Crystal & Functional & Remark & Result \\
\hline
amorphous B68Y17Si15 oxide & r2SCAN+rVV10 & a learned potential made the glass & mean Born charge (B) 2.30 e; mean Born charge (O) -1.69 e; mean Born charge (Si) 3.27 e; mean Born charge (Y) 3.64 e \\
melt-quenched amorphous Si-Zr-O-N (cation ratio Si:Zr = 78:22, N/(N+O) = 0.21) & r2SCAN+rVV10 & a learned potential made the glass & mean Born charge (N) -2.26 e; mean Born charge (O) -1.92 e; mean Born charge (Si) 3.34 e; mean Born charge (Zr) 4.48 e \\
amorphous Al69Si23Ca8 oxide & r2SCAN+rVV10 & a learned potential made the glass & mean Born charge (Al) 2.74 e; mean Born charge (Ca) 2.37 e; mean Born charge (O) -1.77 e; mean Born charge (Si) 3.13 e \\
melt-quenched amorphous AlSiCaO$_x$ (Al:Si:Ca = 72:18:10) & r2SCAN+rVV10 & a learned potential made the glass & mean Born charge (Al) 2.73 e; mean Born charge (Ca) 2.39 e; mean Born charge (O) -1.80 e; mean Born charge (Si) 3.14 e \\
melt-quenched amorphous BSiBaO$_x$ (B:Si:Ba = 63:20:17) & r2SCAN+rVV10 & a learned potential made the glass & mean Born charge (B) 2.23 e; mean Born charge (Ba) 2.62 e; mean Born charge (O) -1.65 e; mean Born charge (Si) 3.24 e \\
melt-quenched amorphous AlPO$_x$ (Al:P = 71:29) & r2SCAN+rVV10 & a learned potential made the glass & mean Born charge (Al) 2.81 e; mean Born charge (O) -1.68 e; mean Born charge (P) 3.51 e \\
amorphous Ga23Ge10Se54S13 & r2SCAN+rVV10 & a learned potential made the glass & mean Born charge (Ga) 2.41 e; mean Born charge (Ge) 2.55 e; mean Born charge (S) -1.61 e; mean Born charge (Se) -1.10 e \\
amorphous Ta80Hf13Sc7 oxide & r2SCAN+rVV10 & a learned potential made the glass & mean Born charge (Hf) 5.33 e; mean Born charge (O) -2.46 e; mean Born charge (Sc) 3.96 e; mean Born charge (Ta) 6.06 e \\
melt-quenched amorphous AlSiTaO$_x$ (Al:Si:Ta = 61:26:13) & r2SCAN+rVV10 & a learned potential made the glass & mean Born charge (Al) 2.88 e; mean Born charge (O) -1.84 e; mean Born charge (Si) 3.29 e; mean Born charge (Ta) 4.87 e \\
amorphous P11Se62S27 & r2SCAN+rVV10 & a learned potential made the glass & mean Born charge (P) 1.98 e; mean Born charge (S) -0.69 e; mean Born charge (Se) -0.05 e \\
amorphous Ta60Si40 oxide & r2SCAN+rVV10 & a learned potential made the glass & mean Born charge (O) -2.16 e; mean Born charge (Si) 3.84 e; mean Born charge (Ta) 5.77 e \\
melt-quenched amorphous Ga–Ge–Se (15 at.% Ga, 30 at.% Ge and 55 at.% Se) & r2SCAN+rVV10 & a learned potential made the glass & mean Born charge (Ga) 2.51 e; mean Born charge (Ge) 2.14 e; mean Born charge (Se) -1.84 e \\